Simulation summary

HSE06 on r2SCAN+rVV10 geometries gives a freestanding (011)-oriented HfO₂ thin film 8 cation layers thick, cut from the ferroelectric orthorhombic Pca2_1 phase (polar axis c, with 2 × (OH⁻ added on the positive face and H⁺ added on the negative face) per 37 Å² cell) (remark: not checked against measurements; the bare film is only metastable; it may have no barrier to the lower form; sensitive to the arrangement of H; only metastable) an ionisation potential shift relative to the clean slab (measured from the bulk valence band maximum, averaged over the two faces) of -0.63 eV.
r2SCAN+rVV10 gives a freestanding (011)-oriented Hf₀.₅Zr₀.₅O₂ thin film 8 cation layers thick, cut from the ferroelectric orthorhombic Pca2_1 phase (polar axis c, Hf and Zr in alternate planes, 1×2 cell, with 1 × (F⁻ added on the positive face and O replaced by F on the negative face) per 75 Å² cell) (remark: not checked against measurements; the bare film is only metastable) an ionisation potential shift relative to the clean slab (measured from the bulk valence band maximum, averaged over the two faces) of 1.14 eV.